We ran HSE06 on Cs2Na2Mg4As3P (I4mm, #107) and found that its calculated VBM–CBM gap is 1.47 eV.
We ran r²SCAN on Rb2Po (I4/mmm, #139) and found that its volume is 55.6 Å³ per atom.
We ran MACE-MPA-0 (machine-learned potential) on K3Ta2BiO9 (P-3m1, #164) (remark: without LO-TO splitting) and found that its highest optical phonon frequency at Γ is 813 1/cm.
We ran r2SCAN+D3(BJ) on Na2BaSnO4 (I-42m, #121) and found that its electron band mass is 0.41 m_e.
When Mo2RhAl (Pmmm) is calculated with PET-MAD-S 1.6 (machine-learned potential), the volume is 14.7 Å³ per atom.
When InAl7N5As3 (Pm, #6) is calculated with r²SCAN, the volume is 14.9 Å³ per atom.
We ran PBEsol on CdTaN2 (I4_1/amd, #141) and found that its volume is 11.7 Å³ per atom.
When SnSiO4 (I-4, #82) (at a pressure of 2.5 GPa) is calculated with PBEsol, the volume is 15.8 Å³ per atom.
We ran PBEsol on PdIn2 (I4/mcm, #140) (+1.6% biaxial (100) strain at constant perpendicular cell length) (remark: without LO-TO splitting) and found that its highest optical phonon frequency at Γ is 190 1/cm.
We ran PBEsol on Ti3Ir2Si3 (P-62m, #189) and found that its elastic constant C33 is 306.6 GPa, its elastic constant C44 is 92.12 GPa, its ν_VRH is 0.290, its longitudinal sound velocity v_l (polycrystalline) is 5.881 km s⁻¹, its transverse elastic wave velocity in the polycrystal is 3.197 km s⁻¹ and its Debye temperature from elastic constants is 430.8 K.
We ran r²SCAN on NbPd (P4/nmm) and found that its volume is 16.5 Å³ per atom.
We ran r²SCAN on Na2MgSiSe4 (I-42m) (on the lattice of Na2CdSiSe4) (remark: without LO-TO splitting) and found that its highest optical phonon frequency at Γ is 414 1/cm.
When Mg2NbPd3 (P4/mmm) is calculated with optB86b-vdW, the enthalpy of formation is -0.56 eV atom⁻¹.
We ran r2SCAN0 on Cd2Si2P3Sb (C2, #5) and found that its calculated minimum direct band gap is 2.264 eV.
We ran r²SCAN on Ga4N3Sb (P3m1) (on the lattice of Ga4N3As) and found that its lowest zone-center optical phonon frequency (negative if imaginary) is -44.39 1/cm.
When FeO2 (P4_2nm, #102) is calculated with PBEsol, the net magnetization is 0.00 Bohr magnetons per atom.
When CaGa2Se2Te2 (Cccm, #66) is calculated with TASK, the direction-averaged hole mass m_h (harmonic mean) is 0.573 m_e.
When TiWAu (P-3m1, #164) is calculated with PET-OMAD-S (machine-learned potential), the enthalpy of formation is -0.08 eV atom⁻¹.
When LiTaOsSn (F-43m, #216) is calculated with PBEsol, the enthalpy of formation is -0.31 eV atom⁻¹.
We ran SCAN on τ-MnAl (P4/mmm) (-2.4% biaxial strain in the (110) plane) and found that its net magnetization is 1.29 Bohr magnetons per atom.
We ran HSE06 on BeAg2SnS4 (I-42m) and found that its calculated minimum direct band gap is 1.497 eV.
When CaFeCoSiP (Imm2, #44) is calculated with optB88-vdW, the volume is 14.7 Å³ per atom.
When Ca2SF2 (P-3m1, #164) is calculated with r²SCAN (remark: without LO-TO splitting), the highest optical phonon frequency at Γ is 330 1/cm.
We ran LDA on Be2ZnCdS4 (Pm, #6) (lattice fixed to that of Be2ZnCdSe4) and found that its calculated VBM–CBM gap is 1.75 eV.